Formula & Space group & Case & Functional & Result & experimental value \\
\hline
Sc4Bi2SeS & I-4m2 & - & r2SCAN & crystal density 6.315 g/cm³; average nearest-neighbor distance 2.714 Å; a-axis lattice constant 5.737 Å; c 11.32 Å; mean bond length between the Sc site and its 6 nearest neighbours 2.860 Å & - \\
CsNbCl3 & P63/mmc & - & PBEsol & crystal density 4.162 g/cm³; average nearest-neighbor distance 2.729 Å; a-axis lattice constant 7.677 Å; c 5.193 Å; mean bond length between the Nb site and its 6 nearest neighbours 2.556 Å & - \\
trigonal barium manganese oxide (BaMn2O8) & P-3m1, no. 164 & - & r2SCAN+D3(BJ) & crystal density 3.460 g/cm³; average nearest-neighbor distance 1.687 Å; a-axis lattice constant 6.434 Å; c 5.023 Å; mean bond length between the Ba site and its 6 nearest neighbours 2.660 Å & BaMn2O8 (Fddd): density 3.77 g/cm³ \\
tetragonal Y2Co4Si3P & P4mm, no. 99 & AFM, alternating (100) planes & PBEsol & crystal density 6.299 g/cm³; average nearest-neighbor distance 2.379 Å & - \\
monoclinic C10H4Cl2N4Se4 & P21/c, no. 14 & - & HSE06+D3 & crystal density 2.560 g/cm³; average nearest-neighbor distance 1.354 Å; a-axis lattice constant 4.150 Å; lattice parameter b 24.48 Å; c 8.193 Å; angle β between the conventional lattice vectors a and c 117.9 degrees & - \\
triclinic copper molybdenum selenide (CuMoSe4) & P-1, no. 2 & - & PBEsol & crystal density 6.819 g/cm³; average nearest-neighbor distance 2.434 Å; a-axis lattice constant 5.271 Å; lattice parameter b 6.280 Å; c 7.018 Å; first-shell ⟨d⟩ at the Se site 2.489 Å & - \\
ZrRuCoGa & F-43m & - & r2SCAN & crystal density 9.189 g/cm³; average nearest-neighbor distance 2.661 Å; a-axis lattice constant 6.145 Å; mean bond length between the Ru site and its 8 nearest neighbours 2.661 Å & - \\
InAlAs2 & P3m1 & - & HSE06 & crystal density 4.725 g/cm³; average nearest-neighbor distance 2.525 Å; a-axis lattice constant 4.156 Å; c 20.56 Å; mean bond length between the In site and its 4 nearest neighbours 2.603 Å & - \\